Computed values

CAl₄Cl₆O in No. 160, under 2 GPa by r2SCAN+D3(BJ) → computed smallest direct gap 2.723 eV
C₈H₆N₂S₆ in No. 14, under 0.5 GPa by HSE06+D3(BJ) → mean electron effective mass 0.66 electron masses
Ga₂BiSb in No. 115, ordering with P4̄m2 symmetry, 33% of pairs unlike by PET-MAD-S 1.6 (machine-learned potential) → formation energy -0.13 eV per atom
Y₃AsS₃ in No. 8, lattice parameters set to In₃AsS₃ values by HSE06 → computed smallest direct gap 2.393 eV, median energy of the optical transitions 6.060 eV